Calculated properties

the gas-phase reaction Pd(acac)2 + HF → PdF(acac) + Hacac (acac: acetylacetonato) was studied in ωB97M(2)//PBE0-D3(BJ) (remark: not checked against measurements; the saddle lies below the separated products; the barrier from the reactants' complex may be much higher), where its enthalpy of activation at 298 K (one step, relative to separated reactants) equals 71.7 kJ/mol.

Within r2SCAN + T-matrix and Boltzmann transport, a Na dopant on a Ga site in beta-Ga$_{2}$O$_{3}$ (Ga_oct site, q = -2, 1×10²⁰ defects cm⁻³, T = 300 K, RTA without phonon-electron scattering) (remark: this method missed its lab check on dopants that give free carriers; the defect's scattering is probably a little low) is found to have a phonon frequency at 50% cumulative lattice thermal conductivity of 2.1 THz and a MFP at the 50% point of the phonon thermal conductivity accumulation function of 84 nm.

Within optB88-vdW//r2SCAN+rVV10, the reaction O-H* + Ru(tmm)(CO)3 → O-Ru(CO)3(tmm·H)* (Ru(tmm)(CO)3 = tricarbonyl(trimethylenemethane)ruthenium) at a full inhibitor layer of butanethiol (bound by BuSH + OH* → C4H9S* + H2O; 3.8 per nm²), less one molecule per cell, on amorphous-like RuO$_{2}$ layer on Ru(0001) with 3.8 surface OH per nm² (modelling Ru's native oxide) (A = 1.57 nm² per cell) (remark: not checked against measurements; a higher saddle may lie on the way; an unconfirmed saddle; its electronic state is in doubt; one patch of a glass that a learned potential made; the reference layer relaxed to a lower form) is found to have an E$_{TS}$ relative to the separated reactants of 1.13 eV, an activation barrier from the adsorbed state of 1.86 eV and a TS energy on the inhibited surface relative to that on the uninhibited surface, each at its best site of 1.32 eV.

The band of the scissor of SiH2 bonded to Ge and Si (one mode per cell) at the reacting site after the step Si2H6(g) → Si2H5* + H* (at the two atoms of one dimer (bare Si and bare Ge)) on (2×1) Si(001) with H termination everywhere else (in-plane cell area of 2.4 nm²) was studied in rev-vdW-DF2 (remark: the product may have lower forms), where its harmonic frequency equals 887 cm-1.

gaseous AlMe2F (name: fluorodimethylaluminium) was studied in r2SCAN-D4//ωB97X-D3(BJ) (remark: not checked against measurements; the ion is at best metastable), where its adiabatic EA equals 0.21 eV and its vertical electron detachment energy of the anion equals 0.99 eV.

the intermediate in the aqueous cleavage of the Si-C bond of Si(OH)3-CH2SiH3 (a cluster model of SiC or SiCO) by HF2⁻ (1 further explicit water, etchant at 1 mol/L, associative path; at this point: adduct) was studied in ωB97M-V/SMD//B3LYP-D4, where its WBI(Si–C_leaving) equals 0.73, its IAO net charge q(Si) of the central atom equals 1.82 e, its IAO partial charge of the leaving carbon atom equals -1.12 e and its new-bond Si–F Wiberg index equals 0.40.

A P interstitial defect in intermetallic CuAl$_{2}$ (I4/mcm) (lowest-energy site, P referenced to PH$_{3}$ with H$_{2}$ as by-product) was studied in PBEsol on rescaled r2SCAN geometries (remark: not checked against measurements), where its solution energy without ZPE correction equals 1.00 eV and its solution energy including r2SCAN zero-point energy equals 0.83 eV.

The reaction OH* + aniline → NHPh* + H2O on amorphous TiO$_{2}$ film surface with an areal OH density of 4.1/nm² (1.46 nm² slab cell, gas phase at 10 Pa) was studied in transition-state theory on HSE06-D3(BJ)//r2SCAN+rVV10 (remark: r2SCAN+rVV10 missed its lab check on sticking probabilities; one patch of a glass that a learned potential made), where its base-10 logarithm of the per-site net rate in s⁻¹ at 150 °C, assuming no competing reactions equals 1.2, its base-10 logarithm of the per-site net rate in s⁻¹ at 250 °C, assuming no competing reactions equals 2.5, its base-10 logarithm of the per-site net rate in s⁻¹ at 350 °C, assuming no competing reactions equals 2.0 and its base-10 logarithm of the per-site net rate in s⁻¹ at 450 °C, assuming no competing reactions equals 1.6.

benzotriazole adsorbed on bare RuAl(110) (undissociated, 1.00 molecules/nm²) was studied in r2SCAN+rVV10 (remark: this method missed its lab check), where its binding energy to the surface (negative if bound) equals -2.74 eV.

Within non-spin-polarized r2SCAN+rVV10//rev-vdW-DF2, the reaction cyclo[C(CHCH)CHCHCHCH]* → cyclo[C(CCH)CHCHCHCH]* + H* on CoAl(110) (remark: the same calculation in rev-vdW-DF2 missed its lab check; these minima needn't be the lowest) is found to have a forward reaction barrier relative to the local minimum directly before the TS of 0.587 eV and a barrier of the reverse reaction from the nearest minimum on the product side of the transition state of 0.982 eV.

Within rev-vdW-DF2, the reaction Ir(MeCp)(chd)(g) + 3/4 HCHO(g) → Ir(s) + cyclo[C(CH2)CHCHCHCH](g) + C6H6(g) + 3/4 CH4(g) + 3/4 H2O(g) (chd: 1,3-cyclohexadiene) (remark: this method missed its lab check, putting depositions too far uphill) is found to have an electronic energy of reaction of -1.13 eV, a Gibbs free energy change at 200 °C for gaseous reactants and products each at 1 bar of -2.49 eV, a Gibbs free energy change at 300 °C for gaseous reactants and products each at 1 bar of -2.75 eV and a Gibbs free energy change at 400 °C for gaseous reactants and products each at 1 bar of -3.02 eV.

An O atom (bonded to 1 In, 1 Ga and 1 Zn; to 2 In, 1 Ga and 1 Zn without the defect; 3.15 Å from the defect) at an O vacancy (charge 0; the missing O was bonded to 2 In, 1 Ga and 1 Zn; nearest metals Ga at 1.3 Å, In at 2.0 Å, In at 2.4 Å, Zn at 2.5 Å and In at 3.5 Å) in amorphous In-Ga-Zn oxide (In:Ga:Zn = 4:1:1) was studied in LAK on r2SCAN geometries (remark: such values missed their lab check; a learned potential made the glass), where its ¹⁷O quadrupole coupling constant (C_Q) equals 3.64 MHz.

Within HSE06, a Cr dopant on an Al site in α-AlF$_{3}$ is found to have a nearest-neighbour Cr–F distance, charge state +1 of 1.80 Å, an off-centre displacement of the Cr atom at charge +1 of 0.00 Å, a nearest-neighbour Cr–F distance, charge state 0 of 1.88 Å, an off-centre displacement of the Cr atom at charge 0 of 0.00 Å, a nearest-neighbour Cr–F distance, charge state -1 of 1.97 Å and an off-centre displacement of the Cr atom at charge -1 of 0.00 Å.

the Si vacancy on Si-terminated C54 TiSi2(111) (ideal cut, with a the shortest axis and c the longest) was studied in r2SCAN + transition-state theory with r2SCAN vibrations (remark: this method missed its lab check on pure metals' adatoms; another, rearranged cut of this plane is lower; the path runs obliquely to this direction), where its log10 D$_{defect}$ (cm²/s) at 300 °C, ∥ [$\bar{1}$10] equals -14.3, its common logarithm of the surface mass-transport product δD (cm³/s) for diffusion along [$\bar{1}$10] in stoichiometric material at 100 °C equals -36.3, its common logarithm of the surface mass-transport product δD (cm³/s) for diffusion along [$\bar{1}$10] in stoichiometric material at 300 °C equals -27.6 and its common logarithm of the surface mass-transport product δD (cm³/s) for diffusion along [$\bar{1}$10] in stoichiometric material at 400 °C equals -25.2.

Within scalar-relativistic Hartree-Fock, a two-atom system of uncharged Ca and Au in free space (lowest potential curve found, separated-atom asymptote set to zero) (remark: not checked against measurements) is found to have an interatomic potential energy U(r) at r = 2.2 Å of 0.402 eV.

Within rev-vdW-DF2, an adlayer of iPr-amd on Ni-terminated δ-Ni2Si(100) (axes b < a < c) (1.57 nm² cell, iPr-amd: N,N'-diisopropylacetamidinate) (remark: not checked against measurements) is found to have an E$_{f}$/adsorbate (mean) at 0.6 per nm², gas references CH$_{4}$, NH$_{3}$ and H$_{2}$ of 4.97 eV, an E$_{f}$/adsorbate (mean) at 1.3 per nm², gas references CH$_{4}$, NH$_{3}$ and H$_{2}$ of 5.03 eV and an E$_{f}$/adsorbate (mean) at 1.9 per nm², gas references CH$_{4}$, NH$_{3}$ and H$_{2}$ of 5.36 eV.

the gas-phase dissociative electron attachment e⁻ + CoClBr2 → CoClBr⁻ + Br was studied in B2GP-PLYP-D3(BJ)//ωB97X-D3(BJ) (remark: not checked against measurements), where its thermochemical threshold at 0 K equals -1.58 eV.

Within PBE0-D3(BJ)//ωB97X-D3(BJ), the ScH$_{2}$ + NH$_{2}$ dissociation channel of the isolated ScH$_{2}$(NH$_{2}$) molecule (remark: not checked against measurements) is found to have a bond dissociation energy at 0 K of 4.26 eV.

Within r2SCAN, the asymmetric 77° grain boundary (1 0 0)/(3 -2 6) in MnP-type NiSi is found to have a largest interstitial void radius (void center to nearest nucleus) of 2.16 Å.

Within transition-state theory on r2SCAN-D4//PBE0-D3(BJ), the gas-phase reaction ZrCl3(NHtBu) → ZrCl3(NH2) + Me2C=CH2 (remark: not checked against measurements) is found to have a log10 of the first-order rate coefficient at the high-pressure limit, in s⁻¹, at 200 °C of -12.1, a log10 of the first-order rate coefficient at the high-pressure limit, in s⁻¹, at 300 °C of -7.5 and a log10 of the first-order rate coefficient at the high-pressure limit, in s⁻¹, at 400 °C of -4.2.

H interstitial in amorphous Ga-Zn-O (Ga:Zn = 1:1) (162-atom model no. 1) was studied in DD-PBE0 (remark: a learned potential made the glass; the activation energy is too high, to judge by measurements), where its long-range diffusion barrier relative to the most stable site, q = +1 equals 1.42 eV.

An Al dopant on a Hf site in monoclinic HfO$_{2}$ (q = -1, defect density 1×10²⁰ cm⁻³, without phonon-carrier scattering, orientational average) was studied in PBEsol (partly with r2SCAN force constants) + T-matrix and Boltzmann transport (remark: the same calculation in r2SCAN missed its lab check on dopants that give free carriers; the defect's scattering is probably a little low; the host's anharmonic force constants fit less well than usual), where its 200 K lattice thermal conductivity equals 16.9 W/m-K, its 400 K lattice thermal conductivity equals 8.51 W/m-K and its 600 K lattice thermal conductivity equals 5.89 W/m-K.

hydrogen transfer from H$_{2}$O* to the Sc/Si-terminated ScSi(010) surface (c < a < b axis convention) to give OH* and H* was studied in harmonic transition-state theory on rev-vdW-DF2 (remark: this method missed its lab check on barriers), where its log10(k$_{1}$/s⁻¹), forward step, T = 200 °C equals 8.8, its log10(k$_{1}$/s⁻¹), forward step, T = 300 °C equals 9.5, its log10(k$_{1}$/s⁻¹), forward step, T = 400 °C equals 9.9, its log10 of the reverse reaction rate per site in s⁻¹ at unit coverages and 300 °C equals -2.3 and its log10 of the reactive sticking coefficient at 300 °C equals 0.0.

the reaction cyclo[C(CH2CH3)(O)CHCHCHCHCH]* → PhEt* + O* on Mo(110) (PhEt: ethylbenzene) was studied in r2SCAN+rVV10//rev-vdW-DF2 (remark: the same calculation in rev-vdW-DF2 missed its lab check), where its barrier height from the adsorbed reactant to the transition state equals 0.12 eV.

Within ωB97M-V//PBE0-D3(BJ), the gas-phase reaction Ta(NMe2)5 + H2 → TaH(NMe2)4 + HNMe2 (remark: not checked against measurements) is found to have an enthalpy of activation at 298 K (one step, relative to separated reactants) of 96.1 kJ/mol, a G$_{TS}$ − ΣG(separated reactants) at 298 K and 1 bar, one step of 130 kJ/mol, a G$_{TS}$ − ΣG(separated reactants) at 500 K and 1 bar, one step of 155 kJ/mol and a G$_{TS}$ − ΣG(separated reactants) at 700 K and 1 bar, one step of 181 kJ/mol.

Within RPBE, an O interstitial defect in Ta (Im$\bar{3}$m) (remark: not checked against measurements) is found to have a formation energy relative to the most stable O site of 0.00 eV.

Within r2SCAN+rVV10, the ligand transfer F* + Al(CH3)3 → CH3* + AlF(CH3)2, which hands CH3 to a top Al atom (originally bonded to 3 O and 3 F) on fluorinated α-Al$_{2}$O$_{3}$ (0001) surface with an F coverage of 15.3 nm⁻² (surface area of 1.37 nm² per cell) (remark: a surface atom is also pulled from its site; the product has a lower form) is found to have a ZPE correction to the reaction energy (separated reactants → separated products) of -0.01 eV.

A Ga atom (neighbours O at 1.84, 1.85 and 1.93 Å; nearest metal Ga at 2.99 Å; 1.6 Å from the defect) with the most spin in its sphere at an O vacancy (charge +1; the missing O was bonded to 1 In, 1 Ga and 1 Zn; nearest metals Ga at 1.6 Å, In at 2.0 Å, Zn at 2.4 Å, Zn at 3.2 Å and Zn at 3.3 Å) in In-Ga-Zn oxide (amorphous, 1:1:2 metal atomic ratio) was studied in r2SCAN (remark: not checked against measurements; a learned potential made the glass; this method's Ga and In couplings were 30 to 70% too small in two measured radicals; the isotropic part lacks core polarization; this form is never the stable one in HSE06), where its Ga-69 isotropic HFCC equals 1889 MHz, its ⁶⁹Ga principal hyperfine coupling (smallest in magnitude) equals 1821 MHz, its principal value of A(⁶⁹Ga) with the second-largest magnitude equals 1824 MHz and its ⁶⁹Ga HFC tensor principal value of greatest magnitude equals 2022 MHz.

A surface Ti atom (bonded to 3 O, and to O of the adsorbate; 0.7 Å above the adsorbate-free surface's top heavy atom) beside reacted N2O (split into N2 (with no bond to the surface) and O (on Ti)) on (111)-oriented TiN with O on every N site of the next growth layer and H attached to one of every three such O atoms (adsorbed at a surface density of 1.08 × 10¹⁴ per cm²) was studied in r2SCAN ΔSCF on r2SCAN+rVV10 geometries (remark: its lab check passed, but had no case like this; an idealized termination; other products may be lower), where its titanium 2p3/2 core-electron binding energy shift (ΔCEBE) from the same level in the substrate equals 0.83 eV, its initial-state contribution to the substrate-referenced titanium 2p3/2 binding-energy shift equals -0.37 eV and its ΔBE_final(Ti 2p3/2) vs. substrate peak equals 1.20 eV.

Within RPBE on rescaled rev-vdW-DF2 geometries, P in place of one Ru atom 4.2 Å below the Ru(0001) surface (remark: the same calculation in rev-vdW-DF2 missed its lab check on pure metals) is found to have a formation energy of substitutional P at the Ru site relative to PH$_{3}$(g) − 3/2 H$_{2}$(g) and Ru(s) of 0.73 eV.

Within r2SCAN+rVV10, one CO2 molecule in PSG with a 1:8 P:Si atomic ratio (modeled as Si$_{32}$P$_{4}$O$_{74}$) (static geometry at the minimum-energy site of one simulation cell, centre 2.98 Å from the closest atom of the guest-free glass, closest contact C···O = 2.97 Å) (remark: the glass is a bond-switching model) is found to have a highest harmonic vibrational wavenumber of the guest in the rigid glass of 2400 cm-1, a 2nd highest harmonic frequency of the guest (host atoms fixed) of 1350 cm-1, a guest harm. vib. freq. (3rd highest, glass fixed) of 640 cm-1, a 4th largest harmonic wavenumber of the guest species with the host immobilized of 640 cm-1, a 5th largest harmonic wavenumber of the guest species with the host immobilized of 100 cm-1 and a 6th largest harmonic wavenumber of the guest species with the host immobilized of 90 cm-1.

Within rev-vdW-DF2, F substituting for one Ni atom 2.0 Å beneath the (111) surface of ferromagnetic Ni is found to have a F height above the topmost atoms of the clean surface of -2.47 Å, a F displacement from the ideal lattice site of 0.47 Å, a shortest d(F–Ni) of 2.15 Å, a F Bader charge of -0.70 e, a change in the slab's magnetic moment of 0.1 μB and a largest shift in a host atom's position of 0.06 Å.